We ran SevenNet-l3i5 (machine-learned potential) on CoRu3Ni2Si3 (space group I-4m2, no. 119) and found that its C11 is 261.8 GPa, its C12 is 290.9 GPa, its C13 is 255.8 GPa, its C33 is 264.5 GPa and its C44 is 20.80 GPa.

We ran PET-OMat-S (machine-learned potential) on CuAl (space group Pm-3m) (on the lattice of RhAl) and found that its C11 is 97.89 GPa, its C12 is 109.9 GPa and its C44 is 47.12 GPa.

We ran EAM (force field) on TaWAl6 (space group P4/mmm, no. 123) and found that its C11 is 115.9 GPa, its C12 is 124.6 GPa, its C13 is 94.68 GPa, its C33 is 103.9 GPa and its C44 is 34.10 GPa.

We ran PBEsol on Rb5AgTe3 (space group P-62m) and found that its C11 is 20.59 GPa, its C12 is 16.92 GPa, its C13 is 0.17 GPa, its C33 is 17.29 GPa and its C44 is -2.55 GPa.

We ran r2SCAN on YbIn2Sb2 (space group P-3m1) (remark: doubtful: the cell is unstable against strain in DFT) and found that its C11 is 28.63 GPa, its C12 is 51.67 GPa, its C13 is 21.81 GPa, its C33 is 47.06 GPa and its C44 is -552.2 GPa.

We ran PET-OMat-S (machine-learned potential) on KCoO4 (space group I41/a) and found that its C11 is 28.77 GPa, its C12 is 12.27 GPa, its C13 is 13.41 GPa, its C33 is 33.18 GPa and its C44 is -45.79 GPa.

We ran MACE-MPA-0 (machine-learned potential) on Au (space group Im-3m) and found that its C11 is 132.8 GPa, its C12 is 142.8 GPa and its C44 is 52.03 GPa.

We ran PET-OMat-S (machine-learned potential) on Au2AgGe (space group P-6m2) and found that its C11 is 76.66 GPa, its C12 is 82.94 GPa, its C13 is 80.75 GPa, its C33 is 130.5 GPa and its C44 is 10.58 GPa.

When Ni4AuCuSn2 (space group R-3m, no. 166) is calculated with PET-OMat-S (machine-learned potential), the C11 is 228.2 GPa, the C12 is 119.9 GPa, the C13 is 99.80 GPa, the C33 is 228.4 GPa and the C44 is 23.93 GPa.

We ran PBE on LaScO3 (space group P3m1) (remark: doubtful: the cell is unstable against strain in DFT) and found that its C11 is 181.8 GPa, its C12 is 135.1 GPa, its C13 is 63.68 GPa, its C33 is 110.4 GPa and its C44 is 54.20 GPa.

When magnesium titanate (MgTiO3) (space group P4mm, no. 99) is calculated with PBE (remark: doubtful: the cell is unstable against strain in DFT), the C11 is 151.8 GPa, the C12 is 29.82 GPa, the C13 is 30.37 GPa, the C33 is 62.39 GPa and the C44 is -110.7 GPa.

When SnSe (space group Fm-3m) (on the lattice of GeSe) is calculated with PBEsol, the C11 is 314.5 GPa, the C12 is 30.33 GPa and the C44 is -10.37 GPa.